Simulation summary

When the reaction O-H* + MoO2Cl2 → O-MoO2Cl* + HCl at a full inhibitor layer of trimethoxy(propyl)silane (bound by Si(nPr)(OMe)3 + H* → SiC5H13O2* + CH4O; 0.7 per nm²) on methylated amorphous SiO2 with 2.8 Si-CH3/nm² and 1.4 OH/nm² (model of SiOCH) (1.45 nm² surface unit cell) is calculated with ωB97M-V//r2SCAN+rVV10 (remark: not checked against measurements; one patch of a glass that a learned potential made; the slab may have a lower form), the ΔE‡ relative to the separated reactants is 0.65 eV, the activation energy Ea referenced to the adsorbed state is 1.23 eV, the final-state energy with products adsorbed, relative to reactants at infinite separation is -0.11 eV and the reaction energy to the fully separated products, referenced to the separated reactants is 0.25 eV.
We ran rev-vdW-DF2//r2SCAN+rVV10 on the reaction N-H* + Hf(NMe2)4 → N-Hf(NMe2)3* + HNMe2 (Hf(NMe2)4 = tetrakis(dimethylamido)hafnium) at a full inhibitor layer of dichlorodimethylsilane (bound by SiMe2Cl2 + H* → SiC2H6Cl* + HCl; 2.6 per nm²), less one molecule per cell, on a-Si3N4 slab terminated by NH2 (4.3 nm⁻²) and NH (4.3 nm⁻²) (1.16 nm² surface unit cell) (remark: not checked against measurements; its edge-sharing tetrahedra may be unusually reactive; one patch of a glass that a learned potential made; the slab has a lower form) and found that its ΔE‡ relative to the separated reactants is 0.31 eV, its activation energy Ea referenced to the adsorbed state is 1.08 eV, its transition-state energy difference between the inhibited and uninhibited surfaces (inhibited − uninhibited, each at its best site) is 0.95 eV, its final-state energy with products adsorbed, relative to reactants at infinite separation is -0.74 eV and its reaction energy to the fully separated products, referenced to the separated reactants is -0.41 eV.
We ran r2SCAN+rVV10 on the reaction HfCp(NMe2)3 → Hf(C5H5)(NMe2)2* + NMe2* (HfCp(NMe2)3 = (cyclopentadienyl)tris(dimethylamido)hafnium) at a full inhibitor layer of thiophene (bound by thiophene → C4H4S*; 2.5 per nm²) on pristine Ru(0001) (1.57 nm² surface unit cell) (remark: not checked against measurements) and found that its ΔE‡ relative to the separated reactants is 1.26 eV, its activation energy Ea referenced to the adsorbed state is 2.27 eV, its transition-state energy difference between the inhibited and uninhibited surfaces (inhibited − uninhibited, each at its best site) is 3.75 eV and its final-state energy with products adsorbed, relative to reactants at infinite separation is 0.66 eV.
We ran optB88-vdW//r2SCAN+rVV10 on the reaction OH* + phenol → OPh* + H2O on amorphous Al2O3 with 7.2 OH per nm² (1.11 nm² cell) (remark: r2SCAN+rVV10 missed its lab check on barriers; one patch of a glass that a learned potential made; the slab has a lower form) and found that its ΔE‡ relative to the separated reactants is -0.51 eV.
When the reaction [C6H6N]* + HfCp2Cl2 → Cl* + [C6H6N]Hf(C5H5)2Cl (HfCp2Cl2 = dichlorobis(cyclopentadienyl)hafnium) at a full inhibitor layer of aniline (bound by aniline + OH* → C6H6N* + H2O; 4.2 per nm²) on amorphous HfO2 with 6.7 OH per 100 Å² of surface (1.19 nm² surface unit cell) is calculated with optB88-vdW//r2SCAN+rVV10 (remark: not checked against measurements; one patch of a glass that a learned potential made), the ΔE‡ relative to the separated reactants is 1.25 eV, the activation energy Ea referenced to the adsorbed state is 2.15 eV, the final-state energy with products adsorbed, relative to reactants at infinite separation is -0.62 eV and the reaction energy to the fully separated products, referenced to the separated reactants is 0.74 eV.
When the reaction HfCp2Cl2 → Hf(C5H5)2Cl* + Cl* (HfCp2Cl2 = dichlorobis(cyclopentadienyl)hafnium) at a full inhibitor layer of acetic acid (bound by AcOH → C2H3O2* + ½ H2; 7.4 per nm²), less one molecule per cell, on pristine W(110) (1.48 nm² surface unit cell) is calculated with rev-vdW-DF2//r2SCAN+rVV10 (remark: not checked against measurements; from a constrained structure, not a true saddle; the inhibitors move aside, over an unknown barrier), the ΔE‡ relative to the separated reactants is 1.65 eV.